Calculated properties

| Crystal | Symmetry | System | Functional | Theoretical band gap [eV] | expt. |
|---|---|---|---|---|---|
| hexagonal BaTiO3 | P63/mmc | -2% uniaxial strain along [1-100] | HSE06+D3(BJ)-ATM | 3.31 | BaTiO3 (P4mm): band gap = 3.3 eV (n-type) |
| InGa$_{5}$Te$_{6}$ | - | nanosheet, +1.2% biaxial strain in its plane | r2SCAN+D3(BJ) | 1.77 | - |